DFT results

formula & space group & system & functional & remark & result \\
\hline
InGaAlAs3 & P3m1 & +3% uniaxial strain along [0001] & r²SCAN & - & theoretical band gap 0.44 eV \\
Zn₂Sn₂Se₃Te & Cm & - & r²SCAN & doubtful & one-third of the trace of the high-frequency dielectric tensor 8.966; n∞ (orientational average) 2.994 \\